| Formula | Space group | System | Functional | Remark | Result |
|---|---|---|---|---|---|
| a-InGaZnO4 cooled at a rate of 3 × 10¹² K/s | - | O atom (bonded to 2 In, 1 Ga and 1 Zn; 3.10 Å from the defect) at interstitial H (charge -1; as H on metal; nearest metals Zn at 1.6 Å, Zn at 1.8 Å, Ga at 3.0 Å, Zn at 3.4 Å and Zn at 3.4 Å) | r²SCAN | such values missed their lab check; a learned potential made the glass; usually not the lowest form at this charge; includes a lasting rearrangement of the glass | ¹⁷O quadrupole coupling constant (C_Q) -2.57 MHz; asymmetry η_Q of the quadrupole coupling tensor 0.41 |
| ZrO2 | P42/nmc | S on O's site, in the growth that favours it most, with chemical potentials relative to the elements of -1.92 eV for S and -4.68 eV for O | r2SCAN with HSE06 band edges | an unsure finite-size correction; not checked against measurements | defect formation energy at the valence band maximum (q = +6) -12.15 eV |
| gas-phase reaction Ti(OMe)4(CO) → Ti(OMe)4 + CO | - | - | CCSD(T)//PBE0-D3(BJ) | not checked against measurements; a ligand is only loosely held | reaction enthalpy for bond cleavage at 298 K 6.9 kJ/mol |
| adsorbed Cr(CO)6 on bare Ir(111) | - | coverage 0.98 per nm², reacted: split into CrC4O4 (on Ir) and 2 × CO (on Ir), 2 Cr-C bonds opened | rev-vdW-DF2 | the same calculation in r2SCAN+rVV10 missed its lab check; other products may be lower | reactive adsorption energy E_ads vs. gas-phase adsorbate (more negative = stronger binding) -3.86 eV |